Simulation summary

TcNi2B2 (space group Pnnm) by DFT-r2SCAN (remark: the magnetic order is undecided) => magnetic moment 0.05 μB per atom
La₂MgSnTe₆ (space group P4/nmm, tetragonal) by r2SCAN+rVV10 => magnetic moment 0.00 μB per atom